{"compound": "PbSe2Sn3Te2", "space_group": "Fmm2, #42", "method": "PET-OMat-S (machine-learned potential)", "volume [Å³ per atom]": 32}
{"compound": "O19Ta7Y", "space_group": "P-6c2, #188", "system": "(0001) biaxial strain, ε = +1%", "method": "r2SCAN meta-GGA", "static dielectric constant": 42}
{"compound": "Al5Co4Ir", "space_group": "P4/mmm, #123", "method": "MACE-MPA-0 (machine-learned potential)", "elastic constant C44 [GPa]": 132.9, "Poisson's ratio (Hill average)": 0.259, "longitudinal speed of sound in a polycrystal [km/s]": 6.752, "transverse speed of sound in a polycrystal [km/s]": 3.851, "elastic Debye temperature [K]": 555.8}
{"compound": "NaO5PZr", "space_group": "C2/c, #15", "method": "DFT (PBEsol)", "formation energy [eV per atom]": -2.8}
{"compound": "AgCd5", "space_group": "P4/mmm, #123", "method": "DFT (PBEsol)", "remark": "doubtful: the cell is unstable against strain in DFT", "elastic constant C11 [GPa]": 63.93, "elastic constant C12 [GPa]": 79.08, "elastic constant C13 [GPa]": 59.76, "elastic constant C33 [GPa]": 81.75, "elastic constant C44 [GPa]": -13.59}
{"compound": "Ac2I2Si", "space_group": "P-3m1, #164", "method": "rev-vdW-DF2", "remark": "without LO-TO splitting", "highest zone-center phonon [cm⁻¹]": 251}
{"compound": "ordered In0.5Ga0.5Cl3", "space_group": "C2, #5", "system": "cell parameters taken from InAlCl6", "method": "rev-vdW-DF2", "bulk modulus [GPa]": 21}
{"compound": "MoPtSe6Zr", "space_group": "P3m1, #156", "method": "HSE06 hybrid DFT", "remark": "doubtful: it includes the strain energy of another functional's geometry", "formation energy [eV per atom]": -0.7}
{"compound": "TaCo5Zn4", "space_group": "P4/mmm", "method": "DFT (PBEsol)", "density of states within about 0.2 eV of the Fermi level [states/eV per atom]": 0.971, "spin polarisation near the Fermi level [%]": -41.81, "largest spin moment on one atom [μB]": 0.767}
{"compound": "As2Co2Y", "space_group": "I4/mmm, #139", "method": "PET-OMat-S (machine-learned potential)", "remark": "without LO-TO splitting", "highest zone-center phonon [cm⁻¹]": 277}
{"compound": "Cl2CrFIn", "space_group": "P4/mmm, #123", "system": "parallel (FM) spin order", "method": "HSE06 hybrid DFT", "magnetic moment [μB per atom]": 0.8}
{"compound": "NiSbSe4", "space_group": "C2/m", "method": "r²SCAN+rVV10", "density of states within about 0.2 eV of the Fermi level [states/eV per atom]": 0.615}